r²SCAN+rVV10 shifted to the HSE06 gap run on C₅H₆Br₂N₂O₂ (No. 62) finished: refractive index n_a at 589 nm = 1.89, index of refraction along b at a wavelength of 589 nm = 1.56, RI at 589 nm (along c) = 1.84
r²SCAN+rVV10 run on C₁₈H₁₅N₅O (No. 2) finished: energy separation between the two highest valence bands = 0.09 eV
r²SCAN shifted to the HSE06 gap + spin-orbit coupling run on CsNa3Pa4O12 (Im-3) finished: long-wavelength refractive index = 1.96, clamped-ion dielectric permittivity ε(∞) = 3.83, refractive index at 589 nm = 2.00, Abbe value = 35, photon energy hν at the 1 per micron onset of direct absorption = 4.92 eV, calculated offset of the absorption onset above the band gap = 0.53 eV
r2SCAN run on C2 Cu1 O6 Tl2 (No. 14) finished: elastic stiffness constant C44 = 22.3 GPa, elastic stiffness constant C55 = 14.5 GPa, elastic stiffness constant C66 = 18.8 GPa, elastic stiffness constant C15 = 0.1 GPa, elastic stiffness constant C25 = -3.8 GPa, elastic stiffness constant C35 = -1.4 GPa
r2SCAN run on PdGaSn (Pnma) finished: unscreened Drude ħω_p = 5.17 eV, unscreened plasma energy (minimum over polarisation directions) = 4.78 eV, lowest plasmon energy = 13.79 eV, plasmonic quality factor −ε_1/ε_2 at 633 nm = 0.30, solar absorptance α_s (opaque) = 35 %, fraction of daylight transmitted by a 10-nm-thick film = 18 %
r²SCAN+rVV10 run on C₉H₁₁Br₂NO₂ (No. 2) finished: average volume per atom = 10 Å³/atom
r²SCAN+rVV10 shifted to the HSE06 gap run on Ag2 Br3 Cu1 (No. 156) finished: refractive index perpendicular to the c axis at 589 nm = 2.18, RI at 589 nm (along c) = 2.38
r²SCAN+rVV10 run on Au4 Cl3 Cs8 H1 (No. 166) finished: shortest Cs–H bond length = 3.34 angstrom, shortest Cs–Cl bond length = 3.44 angstrom, shortest Cs–Au bond length = 3.54 angstrom
r²SCAN+U run on La1 O8 Sr3 Ti2 (No. 1) finished: ratio of bulk modulus to shear modulus = 2.42, longitudinal sound velocity = 6.16 km s⁻¹, transverse wave speed c_T = 3.18 km s⁻¹, average acoustic velocity = 3.56 km s⁻¹, Debye temperature θ_D = 442 K, lower limit of lattice thermal conductivity = 1.2 W/mK
r2SCAN run on In1 O6 Sr2 Tc1 (No. 14) finished: net magnetic moment μ = 0.2 μB/atom
r2SCAN run on Ba3 Bi2 O9 Ru1 (No. 2) finished: largest local spin moment inside an integration sphere = 1.62 Bohr magnetons
r2SCAN run on Ce1 Li1 Si2 (No. 62) finished: maximum ρλ over the transport axes = 56.2 ×10⁻¹⁶ Ω m²
r2SCAN run on Ge3 Nb4 W1 (No. 140) finished: 450 nm reflectance = 51 %, 550 nm reflectance = 54 %, 633 nm reflectance = 56 %, 650 nm reflectance = 56 %
r2SCAN run on Ga2 Ni2 Y1 (No. 139) finished: 450 nm reflectance = 42 %, 550 nm reflectance = 51 %, 633 nm reflectance = 57 %, 650 nm reflectance = 58 %
r2SCAN run on JBW zeolite SiO₂ finished: effective electron mass in the a direction = 0.60 mₑ, electron effective mass along b = 0.61 mₑ, electron mass parallel to the c-axis = 0.65 mₑ; vs experiment: SiO2 (amorphous): electron mass 0.5 m_e (film, tunnelling effective mass, thermally grown thin oxide, Fowler-Nordheim tunnelling)
r2SCAN run on Ge1 Mg2 Pt3 (No. 194) finished: σ_abs/V for a small spherical nanoparticle in water at λ = 400–700 nm = 19 μm²/μm³, σ_abs/V for a small spherical nanoparticle in water at λ = 700–1350 nm = 4.5 μm²/μm³
r²SCAN+U run on Cr2 Mn1 Ni3 O24 P6 (No. 146) finished: formation energy from the elements = -2.1 eV per atom
r2SCAN run on As3 Ba1 Rh5 (No. 63) finished: ε_2^inter(3 eV) = 12, ε_2^inter(5 eV) = 6.7
r²SCAN+rVV10 run on H1 I1 Ra1 (No. 129) finished: average volume per atom = 31 Å³/atom
r²SCAN+rVV10 shifted to the HSE06 gap run on C5H4OS3 (P21/c) finished: long-wavelength refractive index = 1.99, clamped-ion dielectric permittivity ε(∞) = 3.97, refractive index at 589 nm = 2.07, long-wavelength birefringence = 0.428, Δn at 589 nm = 0.481, Abbe value = 17
r²SCAN+U run on Co3 O12 P3 Sr1 (No. 74) finished: occupation n_3d per Co atom = 7.0, VBM-referenced center of mass of the occupied Co 3d partial DOS = -3.39 eV, occupation n_3p per P atom = 1.0, VBM-referenced center of mass of the occupied P 3p partial DOS = -5.95 eV, occupation n_2p per O atom = 5.1, VBM-referenced center of mass of the occupied O 2p partial DOS = -3.82 eV
r2SCAN run on HfTaCAs (P-3m1) finished: occupation n_5d per Hf atom = 3.0, occupation n_5d per Ta atom = 3.9, occupation n_2p per C atom = 3.3, centre of gravity of the occupied C 2p states with respect to the Fermi energy = -4.45 eV, occupation n_4s per As atom = 1.5, centre of gravity of the occupied As 4s states with respect to the Fermi energy = -11.95 eV
HSE06 run on SrMn2PN2 (P21) finished: calculated band-gap energy = 0.4 eV
r2SCAN run on Al2 La8 Ni1 (No. 12) finished: La-5d N(E_F) per eV per La atom = 0.94, La-4f N(E_F) per eV per La atom = 0.12, Ni-3d N(E_F) per eV per Ni atom = 0.39, Al-3p N(E_F) per eV per Al atom = 0.29